gaseous As2H4, name: diarsane / binary-encounter-Bethe (BEB) theory on Hartree-Fock orbitals with an ωB97M-V threshold (remark: not checked against measurements) / k_iz (Maxwellian, T_e = 2 eV): 4.8e-16 m³/s / k_iz (Maxwellian, T_e = 3 eV): 3.4e-15 m³/s / k_iz (Maxwellian, T_e = 5 eV): 1.9e-14 m³/s / k_iz (Maxwellian, T_e = 10 eV): 8.5e-14 m³/s
gaseous ZnEt(vinyl), name: ethyl(vinyl)zinc / binary-encounter-Bethe (BEB) theory on Hartree-Fock orbitals with an ωB97M-V threshold (remark: not checked against measurements) / k_iz (Maxwellian, T_e = 2 eV): 4.4e-16 m³/s / k_iz (Maxwellian, T_e = 3 eV): 3.2e-15 m³/s / k_iz (Maxwellian, T_e = 5 eV): 1.9e-14 m³/s / k_iz (Maxwellian, T_e = 10 eV): 9.6e-14 m³/s
gaseous GeF3(NH2), name: aminotrifluorogermane / binary-encounter-Bethe (BEB) theory on Hartree-Fock orbitals with an ωB97M-V threshold (remark: not checked against measurements) / k_iz (Maxwellian, T_e = 2 eV): 3.6e-17 m³/s / k_iz (Maxwellian, T_e = 3 eV): 4.3e-16 m³/s / k_iz (Maxwellian, T_e = 5 eV): 4.1e-15 m³/s / k_iz (Maxwellian, T_e = 10 eV): 3.1e-14 m³/s
gaseous TiCl4(OH2), name: aquatetrachlorotitanium / binary-encounter-Bethe (BEB) theory on Hartree-Fock orbitals with an ωB97M-V threshold (remark: not checked against measurements; Hartree-Fock's electronic state may differ from DFT's) / k_iz (Maxwellian, T_e = 2 eV): 2.4e-16 m³/s / k_iz (Maxwellian, T_e = 3 eV): 2.6e-15 m³/s / k_iz (Maxwellian, T_e = 5 eV): 2e-14 m³/s / k_iz (Maxwellian, T_e = 10 eV): 1.1e-13 m³/s